- ordered Ba$_{2}$SeI$_{0.5}$Br$_{0.5}$ (P2/m, No. 10): HISS mean density of states in a window of roughly ±0.4 eV centred on E$_{F}$ 0.410 states/eV per atom
- MoNb$_{3}$W$_{4}$ (P4/mmm, No. 123): HSE06 mean density of states in a window of roughly ±0.4 eV centred on E$_{F}$ 0.452 states/eV per atom
- IrSn$_{2}$ (Fm$\bar{3}$m, No. 225), Pt$_{\mathrm{Sn}}$ defect, 1 in 16: r²SCAN mean density of states in a window of roughly ±0.4 eV centred on E$_{F}$ 0.427 states/eV per atom
- Ni3Si (Pm-3m): HSE06 mean density of states in a window of roughly ±0.4 eV centred on E$_{F}$ 0.413 states/eV per atom
- Au$_{8}$Ga$_{2}$Mg (P$\bar{1}$, No. 2), Mg$_{\mathrm{Ga}}^{0}$ defect, 33-atom cell: r²SCAN mean density of states in a window of roughly ±0.4 eV centred on E$_{F}$ 0.239 states/eV per atom
- NbN (P-62m), neutral Nb vacancy (3-fold site), 36-atom cell: HSE06 mean density of states in a window of roughly ±0.4 eV centred on E$_{F}$ 0.177 states/eV per atom
- SrMg6Al2 (P4/mmm): AM05 mean density of states in a window of roughly ±0.4 eV centred on E$_{F}$ 0.450 states/eV per atom
- Mg$_{2}$NSnY (P4/mmm, No. 123), Mg$_{\mathrm{Sn}}^{0}$ defect, 30-atom cell: HSE06 mean density of states in a window of roughly ±0.4 eV centred on E$_{F}$ 0.138 states/eV per atom